Simulation summary

NaLi2TlCl6 in R3, rhombohedral by r2SCAN -> average net Bader charge per Na atom 0.89 e, average net Bader charge per Li atom 0.92 e, average net Bader charge per Tl atom 1.41 e, average net Bader charge per Cl atom -0.69 e
Ca4Ni3Ga in Pmm2, orthorhombic by r2SCAN -> average net Bader charge per Ca atom 1.29 e, average net Bader charge per Ni atom -1.34 e, average net Bader charge per Ga atom -1.15 e